At the r2SCAN level, Re₃CoOs (space group Cmcm, No. 63) shows an E_form of -0.01 eV per atom.

At the strained cells' levels (r2SCAN, without spin-orbit coupling) level, Ag₂CdGeS₄ (space group Pna2₁, No. 33) shows a hole deformation potential of 2.4 eV.

At the r2SCAN level, Ga3AsP3H3 (space group Cmc21) (gap: own, wavelength: 589, thickness: 500) shows a calculated absorption onset offset E_onset − Eg of 0.21 eV, a calculated Kane energy at the minimum direct band gap of 1.27 eV, a 589 nm refractive index of 3.05 and an optical birefringence at 589 nm of 0.020.

According to LDA, Li₂AcAlS₄ (space group I-42m, No. 121) has a TDDFT reflectance at 58.4 nm of 7.1 %, a TDDFT reflectance at 30.4 nm of 0.25 %, a TDDFT absorption depth at 58.4 nm of 14.4 nm and a TDDFT absorption depth at 30.4 nm of 157.2 nm.

At the r2SCAN+U level, Cs₂CuAuO₂ (space group P4₂/mnm, No. 136) shows a bulk modulus of 27 GPa.

According to r2SCAN, Nd2Ti2O7 (space group P21) (remark: 4f moments left out) has a magnetic moment per atom of 0.00 Bohr magnetons per atom.

According to r2SCAN+U, Li3CrF6 (space group P21/c) has an E_form of -3.13 eV per atom.

At the r2SCAN+rVV10 level, CoIrSe₃ (space group P2₁/c, No. 14) shows an E_form of -0.31 eV per atom.

At the the Boltzmann equation for a metal (on r2SCAN's electron-phonon coupling, with PBEsol's spin-orbit correction) level, Li3Pt4Ge (space group R-3m) (spin-orbit: if heavy) shows a ρph(300 K) of 5.20 uOhm cm, a phonon-limited resistivity at 300 K along the most conductive direction (r2SCAN, with any spin-orbit correction) of 4.74 uOhm cm, a resistivity anisotropy ρ_max/ρ_min (r2SCAN, with any spin-orbit correction) of 1.15, a r2SCAN electron mean free path at 300 K, including any spin-orbit correction of 37.6 nm, an electron Drude lifetime τD at T = 300 K from r2SCAN, with spin–orbit correction if any of 35.2 fs and an electrical resistivity of a square nanowire 8 nm wide at 300 K (r2SCAN, with any SOC correction) of 25.7 uOhm cm.

At the r2SCAN+U level, a (10-12) slab of NiAs₂O₆ (space group P-31m, No. 162) shows an ionization energy of 7.59 eV.

At the r2SCAN level, Re₈CuAl₅ (space group P4/mmm, No. 123) shows a shear elastic modulus of 140 GPa and a tensile modulus of 353 GPa.

According to r2SCAN, Na5CuSb2 (space group Pmma) has a calculated Kane energy at the minimum direct band gap of 2.47 eV.

According to r2SCAN, Hg4Ga2Te6IBr (space group Pm) has an ε∞ (r2SCAN) of 8.58.

At the ensemble Monte Carlo (on r2SCAN's valleys corrected by HSE06) level, Na₄CdP₂ (space group Cc, No. 9) (bands: hse06, direction: fastest, kelvin: 300, field: 100, length: 50) shows an electron v_avg from x = 0 to 50 nm under an applied field of 100 kV/cm of 3.14 10⁷ cm/s and an electron mobility parallel to the electric field (Monte Carlo) of 840 cm2/V·s.

At the r2SCAN level, Ba₃Be₄Si₄B₄O₂₁ (space group Pc, No. 7) shows an εs of 9.1.

At the r2SCAN level, AgBiS2 (space group C2/c) shows a shear elastic modulus of 13 GPa and a tensile modulus of 34 GPa.

According to r2SCAN, Li4Si2H (space group C2/m) has an E_form of -0.31 eV per atom.

According to PBEsol, the (001) surface of NaCd4O4 (space group I4/m) has a work function φ of 3.28 eV.

According to r2SCAN, YHf₃C₄ (space group Pm-3m, No. 221) has a magnetic moment per atom of 0.00 Bohr magnetons per atom.

At the r2SCAN level, a (110) slab of Hg₂In₄Sn₃ (space group I4/mmm, No. 139) (remark: perhaps lowered by a distortion) shows an E_surf of 0.30 J m⁻².

At the r2SCAN+rVV10 level, In₅AsP₄ (space group Cmc2₁, No. 36) shows a magnetic moment per atom of 0.00 Bohr magnetons per atom.

According to r2SCAN, from the optical spectrum, Ca₂LaNdO₄ (space group Imma, No. 74) has a Drude plasma frequency of 3.69 eV.

At the r2SCAN+DMFT at 600 K, paramagnetic, with an assumed rate for phonons level, CuNi6O12 (space group I-4m2) (double counting: following, bands: r2scan, kelvin: 600) shows a DMFT-calculated specific electrical resistance at 600 K of 630 uOhm cm.

At the r2SCAN+rVV10 level, the (01-12) surface of ZnSi2Te (space group R3m) (remark: may be polar) shows an E_surf of 0.88 J m⁻².